First-principles data

the gas-phase protolysis Al(CH3O)2(CH3) + CH3OH → Al(CH3O)3 + CH4
functional: transition-state theory with Eckart tunneling on ωB97M-V//ωB97X-D3(BJ)
remark: this method missed its lab check on rates; overstated, as the saddle lies below the reactants
base-10 logarithm of the limiting high-pressure rate constant k$_{∞}$ in cm³ molecule⁻¹ s⁻¹ at 100 °C: -13.5
base-10 logarithm of the limiting high-pressure rate constant k$_{∞}$ in cm³ molecule⁻¹ s⁻¹ at 200 °C: -13.7
base-10 logarithm of the limiting high-pressure rate constant k$_{∞}$ in cm³ molecule⁻¹ s⁻¹ at 300 °C: -13.8
base-10 logarithm of the limiting high-pressure rate constant k$_{∞}$ in cm³ molecule⁻¹ s⁻¹ at 400 °C: -13.8

a-In-Ga-O (cation ratio In:Ga = 1:1), In atom (with a share of the trapped electrons; neighbours O at 2.18, 2.19, 2.22, 2.31 and 2.49 Å; nearest metal Ga at 2.79 Å; 4.82 Å from the defect) at an O vacancy holding one H (charge -1; as H on metal; the missing O was bonded to 1 In and 2 Ga; nearest metals Ga at 1.7 Å, In at 2.0 Å, Ga at 3.0 Å, Ga at 3.5 Å and Ga at 3.5 Å)
functional: HSE06 on r2SCAN geometries
remark: such values missed their lab check, which had only other elements; a learned potential made the glass; it may ionize in a larger cell; metals trap two of the electrons, and in HSE06 such forms are almost never as stable as charge +1; includes a lasting rearrangement of the glass
C_Q(¹¹⁵In): -211 MHz
EFG tensor asymmetry: 0.56

attack of HF in water that splits the Ga–O bond of the anionic gallium silicate model cluster [Ga(OH)$_{3}$–OSi(OH)$_{3}$]⁻, 3 further explicit waters, etchant at 1 mol/L, an alternative to the lowest path found, a path on which the metal first binds the new group
functional: PBE0-D3(BJ)/SMD//B3LYP-D4
remark: this method missed its lab check; the metal has fewer neighbors than in many solids, so may react far more easily than its film; the metal may hold too few waters; ωB97M-V's barriers on metals are below measured ones; forms with a further bridge, which can be much lower, were left out
ΔG‡ at 25 °C (maximum rise in G from the reactants or any prior minimum): 60.4 kJ mol⁻¹

2H-MoTe2 [P63/mmc], Er on Mo's site, with the pure elements as reservoirs
functional: rev-vdW-DF2 with HSE06 band edges
remark: the guest's 4f shell is frozen; not checked against measurements
ΔH$_{f}$ (E$_{F}$ = E$_{VBM}$ + E$_{g}$/2): -0.65 eV
favored charge state for the Fermi level at the gap center: -1 e

YF$_{3}$(010), ligand transfer F* + AlCl(CH3)2 → Cl* + AlF(CH3)2, which hands Cl to a top Y atom (originally bonded to 8 F), 1.66 nm² cell
functional: transition-state theory on RPBE//r2SCAN+rVV10
remark: r2SCAN+rVV10 missed its lab check on barriers; a higher saddle may lie on the way; a lower path may exist
log10 of the first-order rate constant in s⁻¹ for reaction of the adsorbed reactant at 150 °C: 6.8
log10 of the first-order rate constant in s⁻¹ for reaction of the adsorbed reactant at 250 °C: 7.9
log10 of the first-order rate constant in s⁻¹ for reaction of the adsorbed reactant at 350 °C: 8.7

amorphous SiO$_{2}$ surface with F at an areal density of 4.1 atoms/nm², Hf atom (bonded to 4 N, and to O of the surface) of intact adsorbed Hf(NEtMe)4, coverage 0.69 per nm²
functional: r2SCAN on r2SCAN+rVV10 geometries
remark: one small patch, and a learned potential made the glass; the surface is metastable, as it has a lower form
Bader charge on Hf in the ground state: 2.37 e
Bader charge of Hf with the core hole (hole charge included): 2.37 e
extra electrons in the adsorbate's Bader volumes with the core hole relative to the ground state (overestimate of charge transfer): 0.12

ZnO:Be (25 cat%), layered hexagonal structure with the layers fixed flat, clamped to the wurtzite phase's (0001) plane at +1% biaxial strain, one quasi-random Zn36Be12O48 cell
functional: r²SCAN
remark: not checked against measurements
energy relative to the wurtzite film: 198.4 meV per formula unit

an extra Ni atom in porous organosilicate glass (SiCOH) with two methyl groups to three Si, charge +2, mean over cells' lowest sites
functional: r²SCAN
remark: this method missed its lab check; the glass is a bond-switching model
separation of the nickel atom from its closest neighbor: 2.01 Å

HfZrO4 [Cmmm], Ag on Hf's site
functional: r2SCAN with HSE06 band edges
zero-phonon line (ZPL) for electron capture at q = -2: 2.66 eV
lattice reorganization energy λ (e⁻ capture, initial q = -2): 1.03 eV
avg. phonon energy (e⁻ capture at q = -2): 68 meV
Huang–Rhys factor S (lower bound, electron capture, q = -2): 15.1
classical ΔE$_{b}$ for nonradiative electron capture at charge -2: 0.65 eV
full width at half maximum of the emission band at room temperature for electron capture at charge -2: 0.67 eV

hydroxylated α-Al2O3(0001), with 15.3 bridging OH per nm², reaction O-H* + VOCl3 → O-VOCl2* + HCl (first ligand exchange), 1.37 nm² cell
functional: ωB97M-V//r2SCAN+rVV10
remark: not checked against measurements
reaction energy from separated reactants to separated products: -0.41 eV
ΔE$_{rxn}$ from the separated reactants to the separated products, at the most favourable site found: -1.00 eV
ΔE$_{rxn}$ from the separated reactants to the adsorbed products, prior to desorption: -0.90 eV
E$_{des}$ of the gaseous product: 0.49 eV

β-Si$_{3}$N$_{4}$(0001) surface with 6.0 NH$_{2}$/nm² and 6.0 NH/nm², reaction N-Zr(C5H5)(NH2)2* + NH3 → N-Zr(NH2)3* + CpH (co-reactant's ligand exchange; following N-H* + ZrCp(NMe2)3 → N-Zr(C5H5)(NMe2)2* + HNMe2 and then N-Zr(C5H5)(NMe2)2* + NH3 → N-Zr(C5H5)(NH2)(NMe2)* + HNMe2 and then N-Zr(C5H5)(NH2)(NMe2)* + NH3 → N-Zr(C5H5)(NH2)2* + HNMe2; the grafted Zr is bonded to one NH of the surface), 1.50 nm² cell
functional: r2SCAN+rVV10
Hirshfeld (stockholder) charge of the reacting N atom in the transition structure: -0.34 e
Hirshfeld (stockholder) charge of the reacting H atom in the transition structure: 0.04 e
highest occupied level of the slab relative to the vacuum level after the reaction and removal of any gaseous product: -4.39 eV
slab LUMO energy relative to vacuum after the reaction step (any gaseous product removed): -0.77 eV
change in outward dipole moment per cell from the pre-reaction to the post-reaction surface (any gaseous product removed): -0.01 e Å

interstitial F at the Σ11 (113)[1-10] symmetric tilt grain boundary in fluorite CoSi2, one solute atom per 0.94 nm²
functional: r²SCAN
remark: not checked against measurements; it's nearly two separate defects in one place
segregation energy from its most stable form, which pushes one Co off its site into an interstice, in bulk CoSi2 (negative if bound) (most stable site): -1.76 eV

Ge(001) surface with a 2×1 surface unit cell and Cl termination, reaction P(SiH3)3(g) + Cl* → P(SiH3)2* + SiH3Cl(g) (exchange with a surface group; the two bonds swap partners) at a surface Ge atom, 2.56 nm² cell
functional: transition-state theory on rev-vdW-DF2//r2SCAN+rVV10
remark: not checked against measurements
log10 of the gas-surface reaction rate in s⁻¹ per free site at a reactant gas pressure of 1 Torr and 300 °C: -5.2
log10 of the gas-surface reaction rate in s⁻¹ per free site at a reactant gas pressure of 1 Torr and 400 °C: -4.6
log10 of the gas-surface reaction rate in s⁻¹ per free site at a reactant gas pressure of 1 Torr and 500 °C: -4.2
log₁₀ of the first-order rate constant for reaction from the adsorbed state, in s⁻¹, at 300 °C: 4.8
log₁₀ of the first-order rate constant for reaction from the adsorbed state, in s⁻¹, at 400 °C: 5.7
log₁₀ of the first-order rate constant for reaction from the adsorbed state, in s⁻¹, at 500 °C: 6.3

gas-phase conversion of SiF2I2 to SiFI3 via protonolysis by HI with release of HF
functional: transition-state theory with Eckart tunneling on ωB97M-V//ωB97X-D3(BJ)
remark: this method missed its lab check on rates
base-10 logarithm of the limiting high-pressure rate constant k$_{∞}$ in cm³ molecule⁻¹ s⁻¹ at 100 °C: -38.4
base-10 logarithm of the limiting high-pressure rate constant k$_{∞}$ in cm³ molecule⁻¹ s⁻¹ at 200 °C: -33.2
base-10 logarithm of the limiting high-pressure rate constant k$_{∞}$ in cm³ molecule⁻¹ s⁻¹ at 300 °C: -29.9
base-10 logarithm of the limiting high-pressure rate constant k$_{∞}$ in cm³ molecule⁻¹ s⁻¹ at 400 °C: -27.5

the aqueous cleavage of the Si-Si bond of SiF3-SiH(SiH3)2 (a cluster model of silicon) by HF2⁻, 3 further explicit waters, etchant at 1 mol/L, associative path
functional: PBE0-D3(BJ)/SMD//B3LYP-D4
remark: this method missed its lab check
ΔG‡ at 25 °C (maximum rise in G from the reactants or any prior minimum): 50.0 kJ mol⁻¹
log10 of the Eyring rate constant per bond (s⁻¹) at 25 °C and 1 M etchant: 4.0

gas-phase ligand-exchange reaction TaHCl$_{4}$ + BH$_{3}$ → TaH$_{2}$Cl$_{3}$ + BH$_{2}$Cl
functional: collision-limit rate theory on ωB97M-V//ωB97X-D3(BJ)
remark: not checked against measurements; no saddle was found, and the real rate may be far lower; the pair may be trapped as a complex
common logarithm of an upper bound on the second-order rate coefficient in cm³ molecule⁻¹ s⁻¹ at 100 °C in the infinite-pressure limit: -14.6
common logarithm of an upper bound on the second-order rate coefficient in cm³ molecule⁻¹ s⁻¹ at 200 °C in the infinite-pressure limit: -13.2
common logarithm of an upper bound on the second-order rate coefficient in cm³ molecule⁻¹ s⁻¹ at 300 °C in the infinite-pressure limit: -12.4
common logarithm of an upper bound on the second-order rate coefficient in cm³ molecule⁻¹ s⁻¹ at 400 °C in the infinite-pressure limit: -11.8

the reaction AlH3(N(CH3)3)* → AlH2(N(CH3)3)* + H* on Al-terminated Al3Ta(110) precovered with 7.2 CH3 per nm², 1.4 nm² cell
functional: RPBE//rev-vdW-DF2
remark: the layer has a lower arrangement that the search missed; any barrier to entering the layer is left out; only an estimate, as no saddle converged
TS energy vs. gas-phase reactant: 0.57 eV

SiC (silicon carbide) [F$\bar{4}$3m], substitutional P on the C site at the Si core of the Lomer edge dislocation, Burgers vector 1/2⟨110⟩, line along ⟨110⟩, glide plane (001), core structure: 5/7 ring, one defect per 12.3 Å of line
functional: r²SCAN
remark: the crystal between the cell's cores is strongly sheared
nearest-neighbour distance of P in the bulk, charge state +1: 2.15 Å
Löwdin charge of P in the bulk, charge state +1: -0.09 e

the reaction SiH2Cl2* → SiH2Cl* + Cl* on Si-terminated IrSi(011) (axes b < a < c) precovered with 4.4 PF3 per nm², 1.57 nm² cell
functional: rev-vdW-DF2
remark: this method missed its lab check on clean surfaces' barriers
barrier height from the adsorbed reactant to the transition state: 0.92 eV
reverse reaction barrier with respect to separately adsorbed products: 1.53 eV
TS energy vs. gas-phase reactant: 0.61 eV

bond scission in adsorbed CH$_{3}$CH(CH$_{3}$)NC(CH$_{2}$)NCH(CH$_{2}$)CH$_{2}$ yielding CH$_{3}$C(CH$_{3}$)NC(CH$_{2}$)NCH(CH$_{2}$)CH$_{2}$* + H* on the Ni/Si termination of NiSi(010) (Miller indices for b < a < c)
functional: rev-vdW-DF2
remark: this method missed its lab check
barrier height from the adsorbed reactant to the transition state: 1.01 eV

hydrolysis of the Si–O bond in SiF$_{3}$-OHf(OH)$_{3}$ (hafnium silicate cluster model) by water in aqueous solution, 3 further explicit waters, in pure water, associative path
functional: LC-ωPBE-D3(BJ)/SMD//B3LYP-D4
remark: this method missed its lab check; the metal has fewer neighbors than in many solids, so may react far more easily than its film; the metal may hold too few waters; forms with a further bridge, which can be much lower, were left out
ΔG‡ at 25 °C (maximum rise in G from the reactants or any prior minimum): 47.3 kJ mol⁻¹
base-10 logarithm of the per-bond Eyring rate (s⁻¹) in neat water at 25 °C: 4.5

amorphous InGaZnO$_{4}$ generated with a cooling rate of 3 K/ps, O atom (of a hydroxyl; neighbours Zn at 2.02 Å (which has 4 O), In at 2.15 Å (6 O), In at 2.46 Å (6 O); H at 0.969 Å; 0.97 Å from the defect) at interstitial H (charge +1; as a hydroxyl; nearest metals Zn at 2.4 Å, In at 2.6 Å, In at 2.7 Å, In at 2.8 Å and In at 2.8 Å), 1 eV broadening, energy scale calibrated to ZnO's measured peak
functional: LAK with a full core hole on r2SCAN geometries
remark: such values missed their lab check; a learned potential made the glass
O K-edge absorption onset at a cross section of 0.25 Mb: 533.56 eV
O K-edge XAS centroid (528–548 eV): 539.39 eV
O K-edge XAS peak position (1st of 2 peaks): 535.4 eV
position of the 2nd of 2 oxygen K-edge absorption peaks: 541.6 eV

amorphous phase of In-Ga-Zn-O with 5:1:3 cation stoichiometry, O atom (bonded to 1 Ga and 2 Zn at 1.81 to 2.01 Å), defect-free, quenched sample 6
functional: HSE06 on r2SCAN geometries
remark: such values missed their lab check; a learned potential made the glass
¹⁷O QCC (C_Q): 3.28 MHz

unsupported 6-cation-layer HfO$_{2}$ (100) slab cleaved from the cubic Fm-3m phase, with 1 H2O taken up on each face per 25 Å² cell
functional: PBEsol on r2SCAN+rVV10 geometries
remark: not checked against measurements; the film left that phase as it relaxed, and what it became depends on the search
surface excess energy per unit area relative to the parent crystal and gaseous H$_{2}$O at 0 K, averaged over both sides: -0.117 J m⁻²
E − E$_{ref}$ (ref.: bulk monoclinic P21/c with isolated H$_{2}$O at 0 K): 172.5 meV per cation

cassiterite (tin dioxide), Ga-Ga pair (Ga$_\text{Sn}$–Ga$_\text{Sn}$), charge -1, spin 1/2, about Cs symmetry, nucleus: Sn with 6 O at 2.04 to 2.18 Å, 2.18 Å from the atom with the most spin
functional: DD-PBE0 on HSE06 geometries
remark: the isotropic part lacks core polarization
a$_{iso}$(¹¹⁹Sn): 147 MHz
anisotropic ¹¹⁹Sn hyperfine coupling constant b (A∥ = a + 2b): 7.55 MHz

CO on the mixed silicon/titanium-terminated Ti$_{5}$Si$_{3}$ (0001) surface
functional: rev-vdW-DF2
remark: the program warned about an electronic state
zero-point energy change on adsorption (ΔZPE): 0.06 eV
net Bader charge of the adsorbate: -1.37 e
work-function difference between the surface with and without the adsorbate, one adsorbate per 1.44 nm²: 0.15 eV
maximum harmonic vibrational wavenumber of the adsorbate: 1323 1/cm

H-Si(110) surface with each top Si atom singly terminated, etch step (*Si)(*SiH)SiBr2 + HBr(g) → (*SiH)SiBr3 + *SiH (HBr breaking the Si-Si back bond; once the site has reacted with 1 HBr), 1.25 nm² cell
functional: transition-state theory on RPBE//r2SCAN+rVV10
remark: r2SCAN+rVV10 missed its lab check on barriers; a lower path may exist
log₁₀[r(1 Torr, 25 °C)/s⁻¹] for reaction from the gas phase (r per free site): -27.7
log₁₀[r(1 Torr, 250 °C)/s⁻¹] for reaction from the gas phase (r per free site): -14.8
log₁₀[r(1 Torr, 600 °C)/s⁻¹] for reaction from the gas phase (r per free site): -7.8

bare Al(111), surface Al atom (bonded to H and 7 Al; 0.1 Å below the adsorbate-free surface's top heavy atom) beside the adsorbed product of the step Et* → CH2=CH2* + H* (earlier: Et is adsorbed alone), coverage 0.91 per nm²
functional: r2SCAN ΔSCF on r2SCAN+rVV10 geometries
remark: its lab check passed, but had no case like this; the product may have lower forms
Al 2p3/2 binding energy (referenced to the Fermi level, calibrated to one measured line): 72.66 eV
binding energy offset of the aluminum 2p3/2 photoemission peak from the substrate's own peak: 0.01 eV
initial-state Al 2p3/2 chemical shift referenced to the substrate signal: 0.14 eV
Al 2p3/2 XPS shift due to final-state effects, measured from the substrate's own peak: -0.13 eV

dissociation of adsorbed SiH$_{2}$Br$_{2}$ into SiH$_{2}$Br* and Br* on Si-terminated Mo$_{5}$Si$_{3}$(110)
functional: harmonic transition-state theory on r2SCAN+rVV10//rev-vdW-DF2
remark: the same calculation in rev-vdW-DF2 missed its lab check on barriers; it probably has a faster way to split
log10 k$_{fwd}$ (s⁻¹) at 200 °C: 4.3
log10 k$_{fwd}$ (s⁻¹) at 300 °C: 5.7
log10 k$_{fwd}$ (s⁻¹) at 400 °C: 6.8
log10(k$_{rev}$/s⁻¹) at 300 °C, per site at unit coverages: -3.2
log10 of the fraction of gas-phase collisions with the surface that lead to reaction at 300 °C: 0.0

vacant O site in amorphous In–Ga oxide (In:Ga = 3:1), 180-atom sample no. 6
functional: HSE06 + transition-state theory with r2SCAN prefactors
remark: a learned potential made the glass; not checked against measurements; corrected for the glass's own relaxation
log10 defect diffusivity (cm²/s), 200 °C, E$_{F}$ at conduction band minimum, trapping at q = 0: -14.1

Al$_{7}$BN$_{8}$ [Cm], Fe-for-Al substitution, an ordered alloy, on the 4b site with 4 N neighbours at a mean 1.90 Å
functional: r²SCAN
remark: this charge state isn't settled
shortest Fe–N separation, defect charge +2: 1.75 Å
off-center displacement of Fe (charge state +2): 0.11 Å

the gas-phase ligand exchange AlF3 + Si(CH3)3(N(CH3)2) → Al(N(CH3)2)F2 + SiF(CH3)3
functional: PW6B95-D3(BJ)//ωB97X-D3(BJ)
remark: not checked against measurements
heat of reaction ΔH at 298 K: -21.4 kJ mol⁻¹